compound  symmetry  case  method  remark  result
rhombohedral Te8Tl3Y3Zr  R-3m, #166  -  r2SCAN meta-GGA  -  min. optical phonon freq. at Γ (imag. as negative) 25.98 cm^-1; κl,avg (300 K) 0.765 W m-1 K-1; κph(300 K) perpendicular to the c axis 0.873 W m-1 K-1; c-axis lattice thermal conductivity at 300 K 0.551 W m-1 K-1; κl,avg (300 K, no isotope scattering) 0.768 W m-1 K-1
tetragonal CaCdN4Si2  I-4, #82  -  r²SCAN+D4  -  min. optical phonon freq. at Γ (imag. as negative) 138.0 cm^-1; ε∞ (isotropic average) 5.090; static refractive index n(0) averaged over directions 2.256; birefringence n∥ − n⊥ relative to the optic axis -0.053
rhombohedral CoGeNiSi3  R3m, #160  -  SevenNet-l3i5 (machine-learned potential)  -  min. optical phonon freq. at Γ (imag. as negative) 83.22 cm^-1
cubic InSbV6  Pm-3, #200  -  HSE06 hybrid DFT  -  min. optical phonon freq. at Γ (imag. as negative) 93.02 cm^-1
tetragonal Cr2Pt3  I4/mmm, #139  -  PET-OMat-S (machine-learned potential)  -  min. optical phonon freq. at Γ (imag. as negative) 69.30 cm^-1
Cu2Al  Cmmm  -  HSE06 hybrid DFT  doubtful: it relaxed to a cell whose proportions differ from the given one's by over 8%  min. optical phonon freq. at Γ (imag. as negative) 74.71 cm^-1
gamma-GeMg2O4  -  -1.5% uniaxial strain along [001]  HSE06 hybrid DFT  -  min. optical phonon freq. at Γ (imag. as negative) 205.0 cm^-1
monoclinic ClIO2PbSrZn  Cm, #8  -  MACE-MPA-0 (machine-learned potential)  -  min. optical phonon freq. at Γ (imag. as negative) 39.70 cm^-1